Formula & Space group & System & Method & Remark & Result \\
\hline
HfPtGa & P-62c, hexagonal & r2SCAN-relaxed structure & r2SCAN+SOC + Boltzmann transport with a constant relaxation time & the same calculation in r2SCAN missed its lab check on Hall coefficients for a constant mean free path; a component's sign depends on the scattering that is assumed; so anisotropic that a polycrystal's value can lie far from the mean & low-field ordinary Hall constant at 295 K for a field applied along the a direction (positive if hole-like) -7.78 ×10⁻¹⁰ m³/C; ordinary Hall coefficient R$_{0}$ in the low-field limit (T = 295 K, H ∥ c, negative for electrons) 17.0 ×10⁻¹⁰ m³/C; ordinary R$_{H}$ at 295 K (low-field limit, directional average, negative if electron-like) 0.491 ×10⁻¹⁰ m³/C \\
CuBi & Pmma, orthorhombic & r2SCAN-relaxed structure, b < a < c & r2SCAN+SOC + Boltzmann transport with a constant relaxation time & the same calculation in r2SCAN missed its lab check on Hall coefficients for a constant mean free path; without dispersion, so weakly bound layers or chains may lie too far apart; so anisotropic that a polycrystal's value can lie far from the mean & low-field ordinary Hall constant at 295 K for a field applied along the a direction (positive if hole-like) -0.921 ×10⁻¹⁰ m³/C; low-field Hall coefficient R$_{0}$ for H ∥ b at T = 295 K -8.28 ×10⁻¹⁰ m³/C; ordinary Hall coefficient R$_{0}$ in the low-field limit (T = 295 K, H ∥ c, negative for electrons) -0.169 ×10⁻¹⁰ m³/C; ordinary R$_{H}$ at 295 K (low-field limit, directional average, negative if electron-like) -3.12 ×10⁻¹⁰ m³/C \\
C15 ZrW$_{2}$ & - & r2SCAN-relaxed structure & r2SCAN+SOC + Boltzmann transport with a constant relaxation time & the same calculation in r2SCAN missed its lab check on Hall coefficients for a constant mean free path; the mean Hall coefficient's sign depends on the scattering that is assumed & ordinary low-field Hall coefficient R$_{H}$ at 295 K (negative for electrons) 1.14 ×10⁻¹⁰ m³/C \\
In$_{2}$Bi & P6$_{3}$/mmc, hexagonal & r2SCAN-relaxed structure & LAK + Boltzmann transport with a constant relaxation time & the same calculation in r2SCAN missed its lab check on Hall coefficients for a constant mean free path; without dispersion, so weakly bound layers or chains may lie too far apart; a component's sign depends on the scattering that is assumed & low-field ordinary Hall constant at 295 K for a field applied along the a direction (positive if hole-like) -3.29 ×10⁻¹⁰ m³/C; ordinary Hall coefficient R$_{0}$ in the low-field limit (T = 295 K, H ∥ c, negative for electrons) 1.11 ×10⁻¹⁰ m³/C; ordinary R$_{H}$ at 295 K (low-field limit, directional average, negative if electron-like) -1.83 ×10⁻¹⁰ m³/C \\
D022 TaGa$_{3}$ & - & r2SCAN-relaxed structure & r2SCAN+SOC + Boltzmann transport with a constant relaxation time & the same calculation in r2SCAN missed its lab check on Hall coefficients for a constant mean free path; the mean Hall coefficient's sign depends on the scattering that is assumed & low-field ordinary Hall constant at 295 K for a field applied along the a direction (positive if hole-like) -35.7 ×10⁻¹⁰ m³/C; ordinary Hall coefficient R$_{0}$ in the low-field limit (T = 295 K, H ∥ c, negative for electrons) 54.2 ×10⁻¹⁰ m³/C; ordinary R$_{H}$ at 295 K (low-field limit, directional average, negative if electron-like) -5.71 ×10⁻¹⁰ m³/C \\
L12 TiIr$_{3}$ & Pm-3m, cubic & r2SCAN-relaxed structure & r2SCAN + Boltzmann transport with a constant relaxation time & this method missed its lab check on Hall coefficients for a constant mean free path & ordinary low-field Hall coefficient R$_{H}$ at 295 K (negative for electrons) 2.00 ×10⁻¹⁰ m³/C \\
ZrCuSn & Pnma & r2SCAN structure, axes b < a < c & PBEsol + Boltzmann transport with a constant mean free path & the same calculation in r2SCAN missed its lab check; so anisotropic that a polycrystal's value can lie far from the mean & low-field ordinary Hall constant at 295 K for a field applied along the a direction (positive if hole-like) 14.3 ×10⁻¹⁰ m³/C; low-field Hall coefficient R$_{0}$ for H ∥ b at T = 295 K 3.99 ×10⁻¹⁰ m³/C; ordinary Hall coefficient R$_{0}$ in the low-field limit (T = 295 K, H ∥ c, negative for electrons) -2.82 ×10⁻¹⁰ m³/C; ordinary R$_{H}$ at 295 K (low-field limit, directional average, negative if electron-like) 5.14 ×10⁻¹⁰ m³/C \\
TaPt3 & P21/m & r2SCAN structure, axes a < b < c & LAK + Boltzmann transport with a constant mean free path & the same calculation in r2SCAN missed its lab check; a component's sign depends on the scattering that is assumed; so anisotropic that a polycrystal's value can lie far from the mean & ordinary R$_{H}$ at 295 K (low-field limit, directional average, negative if electron-like) -5.05 ×10⁻¹⁰ m³/C \\
LuCoC$_{2}$ & Amm2, orthorhombic & r2SCAN-optimized geometry with lattice parameters a < b < c & r2SCAN+SOC + Boltzmann transport with a constant mean free path & the same calculation in r2SCAN missed its lab check; a component's sign depends on the scattering that is assumed; so anisotropic that a polycrystal's value can lie far from the mean & low-field ordinary Hall constant at 295 K for a field applied along the a direction (positive if hole-like) 8.04 ×10⁻¹⁰ m³/C; low-field Hall coefficient R$_{0}$ for H ∥ b at T = 295 K 1.70 ×10⁻¹⁰ m³/C; ordinary Hall coefficient R$_{0}$ in the low-field limit (T = 295 K, H ∥ c, negative for electrons) -6.05 ×10⁻¹⁰ m³/C; ordinary R$_{H}$ at 295 K (low-field limit, directional average, negative if electron-like) 1.23 ×10⁻¹⁰ m³/C \\
CaNiGe & P4/nmm & r2SCAN structure & LAK + Boltzmann transport with a constant relaxation time & the same calculation in r2SCAN missed its lab check on Hall coefficients for a constant mean free path; so anisotropic that a polycrystal's value can lie far from the mean & low-field ordinary Hall constant at 295 K for a field applied along the a direction (positive if hole-like) 2.04 ×10⁻¹⁰ m³/C; ordinary Hall coefficient R$_{0}$ in the low-field limit (T = 295 K, H ∥ c, negative for electrons) 1.97 ×10⁻¹⁰ m³/C; ordinary R$_{H}$ at 295 K (low-field limit, directional average, negative if electron-like) 2.02 ×10⁻¹⁰ m³/C \\
Na$_{3}$Hg$_{2}$ & P4$_{2}$/mnm, tetragonal & r2SCAN-relaxed structure & HSE06 + Boltzmann transport with a constant mean free path & the same calculation in r2SCAN missed its lab check; so anisotropic that a polycrystal's value can lie far from the mean & low-field ordinary Hall constant at 295 K for a field applied along the a direction (positive if hole-like) 1.51 ×10⁻¹⁰ m³/C; ordinary Hall coefficient R$_{0}$ in the low-field limit (T = 295 K, H ∥ c, negative for electrons) -17.3 ×10⁻¹⁰ m³/C; ordinary R$_{H}$ at 295 K (low-field limit, directional average, negative if electron-like) -4.75 ×10⁻¹⁰ m³/C \\
Zr$_{4}$NiP & P4/mcc, tetragonal & r2SCAN-relaxed structure & PBEsol + Boltzmann transport with a constant mean free path & the same calculation in r2SCAN missed its lab check & low-field ordinary Hall constant at 295 K for a field applied along the a direction (positive if hole-like) 4.54 ×10⁻¹⁰ m³/C; ordinary Hall coefficient R$_{0}$ in the low-field limit (T = 295 K, H ∥ c, negative for electrons) -3.05 ×10⁻¹⁰ m³/C; ordinary R$_{H}$ at 295 K (low-field limit, directional average, negative if electron-like) 2.01 ×10⁻¹⁰ m³/C \\
CaPdSn & Pnma & r2SCAN structure, axes b < a < c & LAK + Boltzmann transport with a constant mean free path & the same calculation in r2SCAN missed its lab check & low-field ordinary Hall constant at 295 K for a field applied along the a direction (positive if hole-like) 1.44 ×10⁻¹⁰ m³/C; low-field Hall coefficient R$_{0}$ for H ∥ b at T = 295 K -3.53 ×10⁻¹⁰ m³/C; ordinary Hall coefficient R$_{0}$ in the low-field limit (T = 295 K, H ∥ c, negative for electrons) -4.05 ×10⁻¹⁰ m³/C; ordinary R$_{H}$ at 295 K (low-field limit, directional average, negative if electron-like) -2.05 ×10⁻¹⁰ m³/C \\
ScCd$_{7}$ & Cmcm, orthorhombic & r2SCAN-optimized geometry with lattice parameters a < c < b & HSE06 + Boltzmann transport with a constant relaxation time & the same calculation in r2SCAN missed its lab check on Hall coefficients for a constant mean free path; the mean Hall coefficient's sign depends on the scattering that is assumed & low-field ordinary Hall constant at 295 K for a field applied along the a direction (positive if hole-like) -1.98 ×10⁻¹⁰ m³/C; low-field Hall coefficient R$_{0}$ for H ∥ b at T = 295 K -2.71 ×10⁻¹⁰ m³/C; ordinary Hall coefficient R$_{0}$ in the low-field limit (T = 295 K, H ∥ c, negative for electrons) -3.46 ×10⁻¹⁰ m³/C; ordinary R$_{H}$ at 295 K (low-field limit, directional average, negative if electron-like) -2.72 ×10⁻¹⁰ m³/C \\
Zr$_{4}$CuP & P4/mcc, tetragonal & r2SCAN-relaxed structure & r2SCAN + Boltzmann transport with a constant relaxation time & this method missed its lab check on Hall coefficients for a constant mean free path & low-field ordinary Hall constant at 295 K for a field applied along the a direction (positive if hole-like) 0.232 ×10⁻¹⁰ m³/C; ordinary Hall coefficient R$_{0}$ in the low-field limit (T = 295 K, H ∥ c, negative for electrons) 1.45 ×10⁻¹⁰ m³/C; ordinary R$_{H}$ at 295 K (low-field limit, directional average, negative if electron-like) 0.638 ×10⁻¹⁰ m³/C \\
LaMg$_{2}$Ni & Cmcm, orthorhombic & r2SCAN-optimized geometry with lattice parameters a < c < b & HSE06 + Boltzmann transport with a constant mean free path & the same calculation in r2SCAN missed its lab check; a component's sign depends on the scattering that is assumed; so anisotropic that a polycrystal's value can lie far from the mean & low-field ordinary Hall constant at 295 K for a field applied along the a direction (positive if hole-like) 9.33 ×10⁻¹⁰ m³/C; low-field Hall coefficient R$_{0}$ for H ∥ b at T = 295 K 1.26 ×10⁻¹⁰ m³/C; ordinary Hall coefficient R$_{0}$ in the low-field limit (T = 295 K, H ∥ c, negative for electrons) -1.77 ×10⁻¹⁰ m³/C; ordinary R$_{H}$ at 295 K (low-field limit, directional average, negative if electron-like) 2.94 ×10⁻¹⁰ m³/C \\
Nb$_{5}$GaSn$_{2}$ & I4/mcm, tetragonal & r2SCAN-relaxed structure & PBEsol + Boltzmann transport with a constant mean free path & the same calculation in r2SCAN missed its lab check & low-field ordinary Hall constant at 295 K for a field applied along the a direction (positive if hole-like) 0.144 ×10⁻¹⁰ m³/C; ordinary Hall coefficient R$_{0}$ in the low-field limit (T = 295 K, H ∥ c, negative for electrons) -6.16 ×10⁻¹⁰ m³/C; ordinary R$_{H}$ at 295 K (low-field limit, directional average, negative if electron-like) -1.96 ×10⁻¹⁰ m³/C \\
trigonal BaSi$_{2}$ & P-3m1, trigonal & - & PBEsol + Boltzmann transport with electron-phonon scattering & the same calculation in r2SCAN missed its lab check on Hall coefficients for a constant mean free path & low-field ordinary Hall constant at 295 K for a field applied along the a direction (positive if hole-like) -2.38 ×10⁻¹⁰ m³/C; ordinary Hall coefficient R$_{0}$ in the low-field limit (T = 295 K, H ∥ c, negative for electrons) -1.92 ×10⁻¹⁰ m³/C; ordinary R$_{H}$ at 295 K (low-field limit, directional average, negative if electron-like) -2.22 ×10⁻¹⁰ m³/C; μ$_{Hall}$ (295 K, e-ph scattering only, from direction-averaged quantities) 8.5 cm²/(V s) \\
Ti3Rh5 & Pbam & r2SCAN structure, axes c < a < b & PBEsol + Boltzmann transport with a constant relaxation time & the same calculation in r2SCAN missed its lab check on Hall coefficients for a constant mean free path & low-field ordinary Hall constant at 295 K for a field applied along the a direction (positive if hole-like) 4.92 ×10⁻¹⁰ m³/C; low-field Hall coefficient R$_{0}$ for H ∥ b at T = 295 K 2.76 ×10⁻¹⁰ m³/C; ordinary Hall coefficient R$_{0}$ in the low-field limit (T = 295 K, H ∥ c, negative for electrons) 6.20 ×10⁻¹⁰ m³/C; ordinary R$_{H}$ at 295 K (low-field limit, directional average, negative if electron-like) 4.62 ×10⁻¹⁰ m³/C \\
BaPt4Ge12 & Im-3 & r2SCAN structure & r2SCAN+SOC + Boltzmann transport with a constant relaxation time & the same calculation in r2SCAN missed its lab check on Hall coefficients for a constant mean free path & ordinary low-field Hall coefficient R$_{H}$ at 295 K (negative for electrons) 1.07 ×10⁻¹⁰ m³/C \\
Mo3NiB3 & Cmcm & r2SCAN structure, axes a < b < c & HSE06 + Boltzmann transport with a constant relaxation time & the same calculation in r2SCAN missed its lab check on Hall coefficients for a constant mean free path & low-field ordinary Hall constant at 295 K for a field applied along the a direction (positive if hole-like) -3.54 ×10⁻¹⁰ m³/C; low-field Hall coefficient R$_{0}$ for H ∥ b at T = 295 K -2.12 ×10⁻¹⁰ m³/C; ordinary Hall coefficient R$_{0}$ in the low-field limit (T = 295 K, H ∥ c, negative for electrons) -4.53 ×10⁻¹⁰ m³/C; ordinary R$_{H}$ at 295 K (low-field limit, directional average, negative if electron-like) -3.40 ×10⁻¹⁰ m³/C \\
Ba & Im-3m, cubic & r2SCAN-relaxed structure & r2SCAN + Boltzmann transport with a constant relaxation time & this method missed its lab check on Hall coefficients for a constant mean free path; the structure isn't fully relaxed & ordinary low-field Hall coefficient R$_{H}$ at 295 K (negative for electrons) 7.72 ×10⁻¹⁰ m³/C \\
ZrNi$_{4}$P$_{2}$ & P4$_{2}$/mnm, tetragonal & r2SCAN-relaxed structure & LAK + Boltzmann transport with a constant mean free path & the same calculation in r2SCAN missed its lab check & low-field ordinary Hall constant at 295 K for a field applied along the a direction (positive if hole-like) 0.816 ×10⁻¹⁰ m³/C; ordinary Hall coefficient R$_{0}$ in the low-field limit (T = 295 K, H ∥ c, negative for electrons) 0.318 ×10⁻¹⁰ m³/C; ordinary R$_{H}$ at 295 K (low-field limit, directional average, negative if electron-like) 0.650 ×10⁻¹⁰ m³/C \\
LiRh2Ge & Fm-3m & r2SCAN structure & r2SCAN+SOC + Boltzmann transport with a constant relaxation time & the same calculation in r2SCAN missed its lab check on Hall coefficients for a constant mean free path & ordinary low-field Hall coefficient R$_{H}$ at 295 K (negative for electrons) 2.41 ×10⁻¹⁰ m³/C \\
TiS & P-6m2, hexagonal & r2SCAN-relaxed structure & r2SCAN + Boltzmann transport with a constant relaxation time & this method missed its lab check on Hall coefficients for a constant mean free path; a component's sign depends on the scattering that is assumed & low-field ordinary Hall constant at 295 K for a field applied along the a direction (positive if hole-like) 120 ×10⁻¹⁰ m³/C; ordinary Hall coefficient R$_{0}$ in the low-field limit (T = 295 K, H ∥ c, negative for electrons) 67.4 ×10⁻¹⁰ m³/C; ordinary R$_{H}$ at 295 K (low-field limit, directional average, negative if electron-like) 103 ×10⁻¹⁰ m³/C \\
TiNiSi-type YPdAl & - & r2SCAN-relaxed structure, b < a < c & r2SCAN + Boltzmann transport with a constant relaxation time & this method missed its lab check on Hall coefficients for a constant mean free path; a component's sign depends on the scattering that is assumed & low-field ordinary Hall constant at 295 K for a field applied along the a direction (positive if hole-like) 1.30 ×10⁻¹⁰ m³/C; low-field Hall coefficient R$_{0}$ for H ∥ b at T = 295 K -8.43 ×10⁻¹⁰ m³/C; ordinary Hall coefficient R$_{0}$ in the low-field limit (T = 295 K, H ∥ c, negative for electrons) 4.50 ×10⁻¹⁰ m³/C; ordinary R$_{H}$ at 295 K (low-field limit, directional average, negative if electron-like) -0.875 ×10⁻¹⁰ m³/C \\
B2 IrAl & Pm-3m & r2SCAN structure & r2SCAN+SOC + Boltzmann transport with a constant mean free path & the same calculation in r2SCAN missed its lab check; the mean Hall coefficient's sign depends on the scattering that is assumed & ordinary low-field Hall coefficient R$_{H}$ at 295 K (negative for electrons) -3.16 ×10⁻¹⁰ m³/C \\
TiSi2-type TiGe$_{2}$ & - & r2SCAN-optimized geometry with lattice parameters a < b < c & r2SCAN + Boltzmann transport with a constant relaxation time & this method missed its lab check on Hall coefficients for a constant mean free path; the mean Hall coefficient's sign depends on the scattering that is assumed & low-field ordinary Hall constant at 295 K for a field applied along the a direction (positive if hole-like) -0.838 ×10⁻¹⁰ m³/C; low-field Hall coefficient R$_{0}$ for H ∥ b at T = 295 K -1.27 ×10⁻¹⁰ m³/C; ordinary Hall coefficient R$_{0}$ in the low-field limit (T = 295 K, H ∥ c, negative for electrons) -1.23 ×10⁻¹⁰ m³/C; ordinary R$_{H}$ at 295 K (low-field limit, directional average, negative if electron-like) -1.11 ×10⁻¹⁰ m³/C \\
HfBeSi & P6$_{3}$/mmc, hexagonal & r2SCAN-relaxed structure & LAK + Boltzmann transport with a constant mean free path & the same calculation in r2SCAN missed its lab check; a component's sign depends on the scattering that is assumed & low-field ordinary Hall constant at 295 K for a field applied along the a direction (positive if hole-like) 2.99 ×10⁻¹⁰ m³/C; ordinary Hall coefficient R$_{0}$ in the low-field limit (T = 295 K, H ∥ c, negative for electrons) -19.6 ×10⁻¹⁰ m³/C; ordinary R$_{H}$ at 295 K (low-field limit, directional average, negative if electron-like) -4.53 ×10⁻¹⁰ m³/C \\
CaAuCd & Pnma, orthorhombic & r2SCAN-relaxed structure, b < a < c & r2SCAN+SOC + Boltzmann transport with a constant relaxation time & the same calculation in r2SCAN missed its lab check on Hall coefficients for a constant mean free path; a component's sign depends on the scattering that is assumed & low-field ordinary Hall constant at 295 K for a field applied along the a direction (positive if hole-like) 4.69 ×10⁻¹⁰ m³/C; low-field Hall coefficient R$_{0}$ for H ∥ b at T = 295 K -2.91 ×10⁻¹⁰ m³/C; ordinary Hall coefficient R$_{0}$ in the low-field limit (T = 295 K, H ∥ c, negative for electrons) 1.70 ×10⁻¹⁰ m³/C; ordinary R$_{H}$ at 295 K (low-field limit, directional average, negative if electron-like) 1.16 ×10⁻¹⁰ m³/C \\
klockmannite CuSe & - & r2SCAN-relaxed structure & r2SCAN + Boltzmann transport with a constant mean free path & this method missed its lab check; so anisotropic that a polycrystal's value can lie far from the mean & low-field ordinary Hall constant at 295 K for a field applied along the a direction (positive if hole-like) 4.81 ×10⁻¹⁰ m³/C; ordinary Hall coefficient R$_{0}$ in the low-field limit (T = 295 K, H ∥ c, negative for electrons) 7.78 ×10⁻¹⁰ m³/C; ordinary R$_{H}$ at 295 K (low-field limit, directional average, negative if electron-like) 5.80 ×10⁻¹⁰ m³/C \\
Lu3Ni6Si2 & Im-3m & r2SCAN structure & HSE06 + Boltzmann transport with a constant mean free path & the same calculation in r2SCAN missed its lab check & ordinary low-field Hall coefficient R$_{H}$ at 295 K (negative for electrons) -67.3 ×10⁻¹⁰ m³/C \\